DFT results

According to r²SCAN+rVV10 with HSE06 band edges, Pnma YScO3(001) on Pm-3m KZnF3(110) has a valence offset (film less substrate) of 2.09 eV and a conduction offset (film less substrate) of 2.01 eV. At the r²SCAN+rVV10 with HSE06 band edges level, cubic NaBr (100) with a tetragonal ThOTe (001) overlayer shows a valence offset (film less substrate) of 1.71 eV and a conduction offset (film less substrate) of -3.08 eV.